With r2SCAN+rVV10, we obtain for a 2D form of 3R-MoSe2 (R3m) (2 layers) a hole conductivity effective mass (directional harmonic mean) of 1.418 m_e.
Calculations on BiSbI6 (R3) with PBEsol+D3 yield a hole conductivity effective mass (directional harmonic mean) of 1.247 m_e.
With rVV10, we obtain for MgGe5O6 (Pmm2) a hole conductivity effective mass (directional harmonic mean) of 1.228 m_e and a maximum phonon frequency at Γ (simulation cell) of 564.1 cm-1.
Calculations on In3Al2GaZn3O12 (Cm) with DFT (PBEsol) (remark: doubtful) yield a hole conductivity effective mass (directional harmonic mean) of 1.447 m_e.
With DFT (PBEsol), we obtain for ordered Zn0.5Cd0.5Rh2O4 (F-43m) (remark: doubtful) a hole conductivity effective mass (directional harmonic mean) of 2.121 m_e.
Calculations on Zn3GaAlN4 (Cc) with DFT (PBEsol) yield a hole conductivity effective mass (directional harmonic mean) of 1.029 m_e.
With DFT-LDA, we obtain for LaYO2H2 (P4/nmm) (remark: doubtful) a hole conductivity effective mass (directional harmonic mean) of 0.878 m_e.
Calculations on BiNbO4 (I41/amd) with LAK yield a hole conductivity effective mass (directional harmonic mean) of 0.708 m_e.
Calculations on a 2D form of MnZnCl4 (C2/m) (2 layers) with vdW-DF yield a hole conductivity effective mass (directional harmonic mean) of 1.488 m_e and a largest single-site spin moment (m_max) of 4.530 μ_B.
With rev-vdW-DF2, we obtain for HfSn2S5Se (Cm) (remark: doubtful) a hole conductivity effective mass (directional harmonic mean) of 0.395 m_e.
Calculations on a 2D form of ordered GaSe0.5S0.5 (R3m) (1 layer) with PBE+D3(BJ) yield a hole conductivity effective mass (directional harmonic mean) of 3.284 m_e.
With GFN1-xTB (tight binding), we obtain for a 2D form of ordered MoS1.5Se0.5 a hole conductivity effective mass (directional harmonic mean) of 1.346 m_e.
With MS2, we obtain for a sheet of 1T-SnSe2 (P-3m1) (2 layers) a hole conductivity effective mass (directional harmonic mean) of 0.347 m_e.
With DFT (PBE), we obtain for a 2D form of ordered CrCl1.5Br1.5 a hole conductivity effective mass (directional harmonic mean) of 3.008 m_e and a largest single-site spin moment (m_max) of 2.752 μ_B.
Calculations on MgZnCdO3 (Cm) with DFT-LDA yield a hole conductivity effective mass (directional harmonic mean) of 0.575 m_e and an excess enthalpy over a mechanical mixture of Cm MgZn2O3 and Cm MgCd2O3 of -2.193 meV/atom.
With PW91, we obtain for HgMg5S4Se2 (Cm) a hole conductivity effective mass (directional harmonic mean) of 0.581 m_e.
With PBE+D3(BJ), we obtain for SnGeSi2O8 (C2) a hole conductivity effective mass (directional harmonic mean) of 3.528 m_e.
With PBE+D3(BJ), we obtain for SnPtS4 (P2/m) a hole conductivity effective mass (directional harmonic mean) of 0.485 m_e.
Calculations on YInTe2Cl2 (Pc) with DFT-LDA yield a hole conductivity effective mass (directional harmonic mean) of 0.715 m_e.
With PBE+D3(BJ), we obtain for a 2D form of Janus SnSSe (P3m1) (4 layers) a hole conductivity effective mass (directional harmonic mean) of 0.426 m_e.
With LAK, we obtain for a sheet of B2CSe (R3m) (1 layer) a hole conductivity effective mass (directional harmonic mean) of 0.244 m_e.
Calculations on RbKHgO2 (Cmcm) with DFT (PBE) yield a hole conductivity effective mass (directional harmonic mean) of 2.603 m_e.
Calculations on ZrSiC2 (P63mc) with DFT (PBEsol) yield a hole conductivity effective mass (directional harmonic mean) of 0.701 m_e.
Calculations on ordered Al0.5Ga0.5P0.25As0.5Sb0.25 (Cm) with DFT (PBE) yield a hole conductivity effective mass (directional harmonic mean) of 0.172 m_e.